fluorite-type CoSi2 in Fm-3m, +1% uniaxial strain along [111] by DFT (r2SCAN) => density of states within about 0.2 eV of the Fermi level 0.334 states/eV per atom, mean Fermi velocity 7.719 10⁵ m/s
rhombohedral Pb2Si3CGe4 in R3m, No. 160, same cell size and shape as Sn2Si3CGe4 by DFT (r2SCAN) (remark: doubtful) => density of states within about 0.2 eV of the Fermi level 0.202 states/eV per atom